Simulation summary

[LAK on r²SCAN geometries] non-crystalline In–Ga–Zn oxide with [In]:[Ga]:[Zn] = 10:1:1, O atom (bonded to 3 In and 1 Ga; 3.24 Å from the defect) at interstitial H (charge -1; as H on metal; nearest metals In at 2.0 Å, In at 2.0 Å, In at 2.5 Å, In at 3.0 Å and Zn at 3.1 Å) (remark: such values missed their lab check; a learned potential made the glass; usually not the lowest form at this charge): ¹⁷O C_Q = 1.94 MHz
[r²SCAN] amorphous-phase Ga2O3, O atom (bonded to 3 Ga; 2.73 Å from the defect) at an O vacancy holding one H (charge +1; as H on metal; the missing O was bonded to 3 Ga; nearest metals Ga at 1.7 Å, Ga at 1.9 Å, Ga at 2.5 Å, Ga at 3.1 Å and Ga at 3.5 Å) (remark: such values missed their lab check; a learned potential made the glass): ¹⁷O C_Q = 6.14 MHz, asymmetry parameter η of the electric field gradient tensor = 0.45
[HSE06 on r²SCAN geometries] amorphous-phase InGaZnO4, O atom (bonded to 1 In and 2 Ga; 3.74 Å from the defect) at interstitial H (charge +1; as a hydroxyl; nearest metals Ga at 2.3 Å, Zn at 2.6 Å, In at 2.8 Å, In at 2.9 Å and In at 3.0 Å) (remark: such values missed their lab check; a learned potential made the glass; includes a lasting rearrangement of the glass): ¹⁷O C_Q = 5.81 MHz
[r²SCAN] amorphous In-Ga mixed oxide with a molar In-to-Ga ratio of 2:1, O atom (bonded to 2 In and 1 Ga; 1.63 Å from the defect) at interstitial H (charge -1; as a hydroxyl; nearest metals In at 2.5 Å, Ga at 2.5 Å, In at 2.6 Å, In at 2.6 Å and In at 2.9 Å) (remark: such values missed their lab check; a learned potential made the glass; it may ionize in a larger cell; metals trap two of the electrons, and in HSE06 such forms are almost never as stable as charge +1; includes a lasting rearrangement of the glass): ¹⁷O C_Q = 4.60 MHz, asymmetry parameter η of the electric field gradient tensor = 0.43
[r²SCAN] non-crystalline In–Ga–Zn oxide with [In]:[Ga]:[Zn] = 4:2:3, O atom (bonded to 1 Ga and 3 Zn; 3.37 Å from the defect) at interstitial H (charge +1; as a hydroxyl; nearest metals Ga at 2.4 Å, Zn at 2.5 Å, In at 2.5 Å, Zn at 2.7 Å and In at 2.7 Å) (remark: such values missed their lab check; a learned potential made the glass): ¹⁷O C_Q = -1.51 MHz, asymmetry parameter η of the electric field gradient tensor = 0.44
[LAK on r²SCAN geometries] amorphous In-Zn mixed oxide with a molar In-to-Zn ratio of 5:1, O atom (bonded to 4 In at 2.09 to 2.40 Å) (the higher in coupling of 2 such), pristine, quenched model 2 (remark: such values missed their lab check; a learned potential made the glass): ¹⁷O C_Q = 4.44 MHz
[HSE06 on r²SCAN geometries] non-crystalline In–Ga–Zn oxide with [In]:[Ga]:[Zn] = 2:1:1, O atom (bonded to 2 In, 1 Ga and 1 Zn at 1.92 to 2.33 Å), pristine, quenched model 6 (remark: such values missed their lab check; a learned potential made the glass): ¹⁷O C_Q = 2.73 MHz
[LAK on r²SCAN geometries] non-crystalline In–Ga–Zn oxide with [In]:[Ga]:[Zn] = 1:3:6, O atom (bonded to 4 Zn; 3.08 Å from the defect) at interstitial H (charge -1; as a hydroxyl; nearest metals Zn at 2.4 Å, Zn at 2.7 Å, In at 2.7 Å, In at 2.7 Å and In at 2.8 Å) (remark: such values missed their lab check; a learned potential made the glass; metals trap two of the electrons, and in HSE06 such forms are almost never as stable as charge +1; includes a lasting rearrangement of the glass): ¹⁷O C_Q = -1.43 MHz
[HSE06 on r²SCAN geometries] amorphous In2O3, O atom (bonded to 4 In; 3.74 Å from the defect) at an O vacancy (charge +2; the missing O was bonded to 4 In; nearest metals In at 2.0 Å, In at 2.4 Å, In at 2.5 Å, In at 2.7 Å and In at 3.2 Å) (remark: such values missed their lab check; a learned potential made the glass; includes a lasting rearrangement of the glass): ¹⁷O C_Q = 5.52 MHz
[HSE06 on r²SCAN geometries] amorphous In-Ga-Zn oxide (In:Ga:Zn = 2:2:1), O atom (bonded to 1 In, 1 Ga and 1 Zn at 1.85 to 2.08 Å), defect-free, quenched sample 4 (remark: such values missed their lab check; a learned potential made the glass): ¹⁷O C_Q = 5.16 MHz
[HSE06 on r²SCAN geometries] non-crystalline In–Ga–Zn oxide with [In]:[Ga]:[Zn] = 1:1:2, O atom (bonded to 1 In, 1 Ga and 2 Zn; 3.23 Å from the defect) at an O vacancy (charge +2; the missing O was bonded to 1 In, 1 Ga and 2 Zn; nearest metals Zn at 2.4 Å, Zn at 2.4 Å, Ga at 2.6 Å, Zn at 3.3 Å and Ga at 3.4 Å) (remark: such values missed their lab check; a learned potential made the glass; includes a lasting rearrangement of the glass): ¹⁷O C_Q = 3.18 MHz
[r²SCAN] non-crystalline In–Ga–Zn oxide with [In]:[Ga]:[Zn] = 1:2:1, O atom (bonded to 2 In and 1 Ga; 2.95 Å from the defect) at an O vacancy (charge +2; the missing O was bonded to 2 In and 1 Ga; nearest metals Ga at 2.0 Å, In at 2.0 Å, In at 2.9 Å, In at 3.4 Å and Ga at 3.5 Å) (remark: such values missed their lab check; a learned potential made the glass; includes a lasting rearrangement of the glass): ¹⁷O C_Q = 4.52 MHz, asymmetry parameter η of the electric field gradient tensor = 0.28